Within r²SCAN, an yttrium-on-zirconium substitution adjacent to an oxygen vacancy (Y(Zr)–V(O)) in zircon (O4SiZr) (charge +1, atom: Zr with 7 O at 2.07 to 2.40 Å, 2.4 Å from the defect) is found to have a net Bader charge on Zr in the ground state of 2.74 e and a Bader charge difference Δq of Zr (defective minus pristine crystal) of -0.01 e.